* CaCu6Sb2 (P4/mmm, No. 123): DFT-r2SCAN Fermi-level density of states g(EF) in the presence of SOC 0.31 per eV per atom
* Bi2Rh7SnTe2 (C2/m, No. 12): DFT-r2SCAN Fermi-level density of states g(EF) in the presence of SOC 0.58 per eV per atom
* Bi2CoZr4 (I4/mcm, No. 140): DFT-r2SCAN Fermi-level density of states g(EF) in the presence of SOC 0.48 per eV per atom
* La6GeBi2Te3 (C2/m): r2SCAN+rVV10 Fermi-level density of states g(EF) in the presence of SOC 0.39 per eV per atom
* Hf2Pd (I4/mmm, No. 139): DFT-r2SCAN Fermi-level density of states g(EF) in the presence of SOC 0.57 per eV per atom
* AgMg6Sn5 (Cmmm, No. 65): DFT-r2SCAN Fermi-level density of states g(EF) in the presence of SOC 0.33 per eV per atom
* Hf2Ni3Sn2 (R3m, No. 160): DFT-r2SCAN Fermi-level density of states g(EF) in the presence of SOC 0.40 per eV per atom
* GaMgPt2Sr (I-4m2, No. 119): DFT-r2SCAN Fermi-level density of states g(EF) in the presence of SOC 0.41 per eV per atom
* AuMg8Zn2 (C2/m, No. 12): DFT-r2SCAN Fermi-level density of states g(EF) in the presence of SOC 0.29 per eV per atom
* Pa3Rb2Se8Tl (Cm, No. 8): r2SCAN+rVV10 Fermi-level density of states g(EF) in the presence of SOC 0.37 per eV per atom
* TaNbPd2 (Pmmm): DFT-r2SCAN Fermi-level density of states g(EF) in the presence of SOC 0.77 per eV per atom
* Hf2RuSi2 (C2/m, No. 12): DFT-r2SCAN Fermi-level density of states g(EF) in the presence of SOC 0.35 per eV per atom, cohesion energy calculated with SO coupling 6.40 eV per atom
* Ca5Al5Sn (P-6m2): DFT-r2SCAN Fermi-level density of states g(EF) in the presence of SOC 0.37 per eV per atom
* NiPtRh3 (C2/m, No. 12): DFT-r2SCAN Fermi-level density of states g(EF) in the presence of SOC 1.35 per eV per atom, cohesion energy calculated with SO coupling 5.11 eV per atom
* NbPtRu (Cmcm, No. 63): DFT-r2SCAN Fermi-level density of states g(EF) in the presence of SOC 0.90 per eV per atom, cohesion energy calculated with SO coupling 6.32 eV per atom
* USc2NbC4 (P2/m): DFT-r2SCAN Fermi-level density of states g(EF) in the presence of SOC 0.51 per eV per atom
* Bi4PY5 (I4/m, No. 87): r2SCAN+rVV10 Fermi-level density of states g(EF) in the presence of SOC 0.16 per eV per atom
* MnPt12Sb3 (P4/mmm, No. 123): DFT-r2SCAN Fermi-level density of states g(EF) in the presence of SOC 0.31 per eV per atom
* V2AuAl (I4/mmm): DFT-r2SCAN Fermi-level density of states g(EF) in the presence of SOC 0.49 per eV per atom
* YbCo2Si2 (I4/mmm): DFT-r2SCAN Fermi-level density of states g(EF) in the presence of SOC 1.06 per eV per atom
* Ir3Nb2Rh3 (Pmmm, No. 47): DFT-r2SCAN Fermi-level density of states g(EF) in the presence of SOC 0.39 per eV per atom, cohesion energy calculated with SO coupling 6.58 eV per atom
* La2AgSn (P4/mmm): DFT-r2SCAN Fermi-level density of states g(EF) in the presence of SOC 0.70 per eV per atom
* Ni4SmSn2 (I4/mcm, No. 140): DFT-r2SCAN Fermi-level density of states g(EF) in the presence of SOC 0.59 per eV per atom
* Gd3Cu4Sn4 (Immm): DFT-r2SCAN Fermi-level density of states g(EF) in the presence of SOC 0.21 per eV per atom
* Nb2W3B2 (C2/m): DFT-r2SCAN Fermi-level density of states g(EF) in the presence of SOC 0.31 per eV per atom, cohesion energy calculated with SO coupling 7.22 eV per atom
* Ta4WMn5 (P4/mmm): DFT-r2SCAN Fermi-level density of states g(EF) in the presence of SOC 0.27 per eV per atom, cohesion energy calculated with SO coupling 5.44 eV per atom
* Au2PtSc (I4/mmm, No. 139): DFT-r2SCAN Fermi-level density of states g(EF) in the presence of SOC 0.39 per eV per atom
* AgCaSn2Zn (I-4m2, No. 119): DFT-r2SCAN Fermi-level density of states g(EF) in the presence of SOC 0.20 per eV per atom
* Al2Au2Pr (P4/nmm, No. 129): DFT-r2SCAN Fermi-level density of states g(EF) in the presence of SOC 0.45 per eV per atom
* RuSb2O6 (P42/mnm): DFT-r2SCAN Fermi-level density of states g(EF) in the presence of SOC 0.31 per eV per atom
* Nb3Ta4Ti4 (C2/m, No. 12): DFT-r2SCAN Fermi-level density of states g(EF) in the presence of SOC 1.26 per eV per atom, cohesion energy calculated with SO coupling 6.12 eV per atom
* INU (P4/nmm, No. 129): r2SCAN+rVV10 Fermi-level density of states g(EF) in the presence of SOC 0.37 per eV per atom